First-principles data

double perovskite Sr2CrOsO6 in R-3, #148
functional: r²SCAN
effective hole mass m_h* along the direction of largest mass: 2.18 m0
splitting between the top two valence bands at the VBM: 0.04 eV
smallest vertical gap to the next band up among states near the conduction band edge: 0.02 eV
closest approach in energy of the top valence band to the next lower band around the VBM: 0.01 eV

InGa3AsP3 in Amm2, #38
functional: r2SCAN+rVV10
effective hole mass m_h* along the direction of largest mass: 2.24 m0
splitting between the top two valence bands at the VBM: 0.25 eV
smallest vertical gap to the next band up among states near the conduction band edge: 0.30 eV
closest approach in energy of the top valence band to the next lower band around the VBM: 0.18 eV
energy of the lowest opposite-spin conduction state above the conduction band minimum: 0.00 eV
splitting between the spin-up and spin-down valence band maxima: 0.00 eV

GaGeP in Pmn21
functional: r²SCAN
remark: or more
effective hole mass m_h* along the direction of largest mass: 50 m0

Cd2SiS4 in I-42m
functional: r²SCAN
effective hole mass m_h* along the direction of largest mass: 1.09 m0
splitting between the top two valence bands at the VBM: 0.65 eV
minimum same-k energy spacing from the lowest conduction band to the next near the conduction band minimum: 1.56 eV
closest approach in energy of the top valence band to the next lower band around the VBM: 0.48 eV

anti-Ruddlesden–Popper Ba4As2O in I4/mmm
functional: r²SCAN
effective hole mass m_h* along the direction of largest mass: 2.09 m0
splitting between the top two valence bands at the VBM: 0.00 eV
smallest vertical gap to the next band up among states near the conduction band edge: 0.50 eV
closest approach in energy of the top valence band to the next lower band around the VBM: 0.00 eV
energy of the lowest opposite-spin conduction state above the conduction band minimum: 0.00 eV
splitting between the spin-up and spin-down valence band maxima: 0.00 eV

Sr2GeP4 in I-42d, #122
functional: r²SCAN
effective hole mass m_h* along the direction of largest mass: 2.048 m0
splitting between the top two valence bands at the VBM: 0.70 eV
n-type Fermi surface complexity factor N_v*K*: 3.8

Na2AgSbS3 in P2_1/m, #11
functional: r²SCAN
effective hole mass m_h* along the direction of largest mass: 3.94 m0
splitting between the top two valence bands at the VBM: 0.18 eV
smallest vertical gap to the next band up among states near the conduction band edge: 0.00 eV
closest approach in energy of the top valence band to the next lower band around the VBM: 0.00 eV
energy of the lowest opposite-spin conduction state above the conduction band minimum: 0.00 eV
splitting between the spin-up and spin-down valence band maxima: 0.00 eV

CrSeBr in Pmmn, #59
functional: r²SCAN
effective hole mass m_h* along the direction of largest mass: 3.24 m0
hole density-of-states effective mass: 0.69 m0
splitting between the top two valence bands at the VBM: 0.25 eV
closest approach in energy of the top valence band to the next lower band around the VBM: 0.14 eV

InSCl in R-3m, #166
functional: r²SCAN
remark: or more
effective hole mass m_h* along the direction of largest mass: 50 m0

HgMoO4 in C2/c
functional: r²SCAN
effective hole mass m_h* along the direction of largest mass: 3.07 m0
splitting between the top two valence bands at the VBM: 0.07 eV
smallest vertical gap to the next band up among states near the conduction band edge: 0.08 eV
closest approach in energy of the top valence band to the next lower band around the VBM: 0.00 eV
energy of the lowest opposite-spin conduction state above the conduction band minimum: 0.00 eV
splitting between the spin-up and spin-down valence band maxima: 0.00 eV

AgAlS2 in R3m, #160
functional: r2SCAN+rVV10
effective hole mass m_h* along the direction of largest mass: 1.23 m0
splitting between the top two valence bands at the VBM: 0.95 eV
minimum same-k energy spacing from the lowest conduction band to the next near the conduction band minimum: 1.59 eV
closest approach in energy of the top valence band to the next lower band around the VBM: 0.00 eV

Tl2Ba2Si2O7 in R-3m, #166
functional: r²SCAN
effective hole mass m_h* along the direction of largest mass: 1.82 m0
splitting between the top two valence bands at the VBM: 0.70 eV
smallest vertical gap to the next band up among states near the conduction band edge: 1.45 eV
closest approach in energy of the top valence band to the next lower band around the VBM: 0.48 eV

GeSiAs2 in P6_3/mmc, #194
functional: r2SCAN+rVV10
effective hole mass m_h* along the direction of largest mass: 0.868 m0
splitting between the top two valence bands at the VBM: 0.89 eV
averaged effective mass of the heavier carrier type (electron or hole): 0.28 m0
contrast between electron and hole directions: 8.6

Ruddlesden-Popper Ba2PbO4 in I4/mmm, #139
functional: r²SCAN
effective hole mass m_h* along the direction of largest mass: 2.17 m0
splitting between the top two valence bands at the VBM: 0.05 eV
smallest vertical gap to the next band up among states near the conduction band edge: 2.87 eV
closest approach in energy of the top valence band to the next lower band around the VBM: 0.00 eV
energy of the lowest opposite-spin conduction state above the conduction band minimum: 0.00 eV
splitting between the spin-up and spin-down valence band maxima: 0.00 eV

Hf2N2IBr in Pmm2, #25
functional: a calculation of effective masses (r2SCAN on HSE06+D3's structure, without spin-orbit coupling)
effective hole mass m_h* along the direction of largest mass: 6.19 m0
splitting between the top two valence bands at the VBM: 0.22 eV
smallest vertical gap to the next band up among states near the conduction band edge: 1.19 eV
closest approach in energy of the top valence band to the next lower band around the VBM: 0.17 eV

TlSbO3 in P-31c, #163
functional: r²SCAN
effective hole mass m_h* along the direction of largest mass: 1.34 m0
splitting between the top two valence bands at the VBM: 1.14 eV
smallest vertical gap to the next band up among states near the conduction band edge: 0.00 eV
closest approach in energy of the top valence band to the next lower band around the VBM: 0.64 eV
energy of the lowest opposite-spin conduction state above the conduction band minimum: 0.00 eV
splitting between the spin-up and spin-down valence band maxima: 0.00 eV

Pb2HgBr6 in P-1, #2
functional: r²SCAN
effective hole mass m_h* along the direction of largest mass: 4.98 m0
hole density-of-states effective mass: 6.20 m0
splitting between the top two valence bands at the VBM: 0.33 eV
closest approach in energy of the top valence band to the next lower band around the VBM: 0.02 eV

SnI2 in C2/m, #12
functional: r2SCAN+rVV10
effective hole mass m_h* along the direction of largest mass: 0.96 m0
splitting between the top two valence bands at the VBM: 0.75 eV
smallest vertical gap to the next band up among states near the conduction band edge: 0.38 eV
closest approach in energy of the top valence band to the next lower band around the VBM: 0.57 eV

LaPS in P2_1/m, #11
functional: r2SCAN+rVV10
effective hole mass m_h* along the direction of largest mass: 3.56 m0
splitting between the top two valence bands at the VBM: 0.85 eV
smallest vertical gap to the next band up among states near the conduction band edge: 0.95 eV
closest approach in energy of the top valence band to the next lower band around the VBM: 0.69 eV
averaged effective mass of the heavier carrier type (electron or hole): 2.49 m0

delafossite CuTaN2
functional: r2SCAN+rVV10
effective hole mass m_h* along the direction of largest mass: 0.59 m0
splitting between the top two valence bands at the VBM: 0.00 eV
smallest vertical gap to the next band up among states near the conduction band edge: 2.49 eV
closest approach in energy of the top valence band to the next lower band around the VBM: 0.00 eV
limited electron density-of-states effective mass: 1.44 m0

LiAgY2S4 in R-3m, #166
functional: r²SCAN
effective hole mass m_h* along the direction of largest mass: 1.34 m0
splitting between the top two valence bands at the VBM: 0.40 eV
N_v*K* (holes): 9.5

MgCuSn3P5 in C2, #5
functional: r2SCAN+rVV10
effective hole mass m_h* along the direction of largest mass: 5.45 m0
splitting between the top two valence bands at the VBM: 0.18 eV
smallest vertical gap to the next band up among states near the conduction band edge: 0.37 eV
closest approach in energy of the top valence band to the next lower band around the VBM: 0.10 eV
energy of the lowest opposite-spin conduction state above the conduction band minimum: 0.00 eV
splitting between the spin-up and spin-down valence band maxima: 0.00 eV

PbSb2O6-type SrSb2O6
functional: r²SCAN
effective hole mass m_h* along the direction of largest mass: 8.21 m0
splitting between the top two valence bands at the VBM: 0.42 eV
smallest vertical gap to the next band up among states near the conduction band edge: 2.89 eV
closest approach in energy of the top valence band to the next lower band around the VBM: 0.09 eV
energy of the lowest opposite-spin conduction state above the conduction band minimum: 0.00 eV
splitting between the spin-up and spin-down valence band maxima: 0.00 eV

K2CuSb in Cmcm
functional: r2SCAN+rVV10
effective hole mass m_h* along the direction of largest mass: 2.17 m0
splitting between the top two valence bands at the VBM: 0.61 eV
smallest vertical gap to the next band up among states near the conduction band edge: 0.36 eV
closest approach in energy of the top valence band to the next lower band around the VBM: 0.38 eV
heaviest directional mass among electrons and holes: 2.17 m0